Computed values

Calculations on orthorhombic SrHg2O3 (Immm) with HSE yield a DOS within ~0.2 eV of EF of 0.111 states/eV per atom.